{"formula": "Ir interstitial in a-GeS₂", "case": "+1 charge state, Fermi level at the middle of the gap, averaged over supercells using the most stable site in each", "xc": "DD-PBE0 on r2SCAN geometries", "remark": "not checked against measurements; a learned potential made the glass; the guest binds to a flaw of the glass in some cells; the glass settled further in some cells", "insertion energy relative to an isolated Ir atom [eV]": -6.23}